Computed values

formula & symmetry & system & method & anisotropic Eliashberg Tc with the r2SCAN functional (incl. SOC correction, if any) [K] \\
\hline
lithium cobalt boride (LiCoB$_4$) & #65 & spin-orbit: if heavy & anisotropic Eliashberg theory in r2SCAN & 1.4 \\
ZnGa$_3$ intermetallic & #8 & spin-orbit: if heavy & anisotropic Eliashberg theory in r2SCAN & 1.0 \\
BaAl$_3$ intermetallic & #63 & spin-orbit: if heavy & anisotropic Eliashberg theory in r2SCAN & 1.6 \\
nickel zinc nitride (Ni$_3$ZnN) & #63 & - & anisotropic Eliashberg theory in r2SCAN & 0.0 \\
Sc$_2$H$_2$S & #164 & spin-orbit: if heavy & anisotropic Eliashberg theory in r2SCAN & 0.0 \\
Y2Sc2Zr2BeB11 & P-6m2 & spin-orbit: if heavy & anisotropic Eliashberg theory in r2SCAN & 3.5 \\
Y$_4$Se$_3$S & #166 & - & anisotropic Eliashberg theory in r2SCAN & 1.7 \\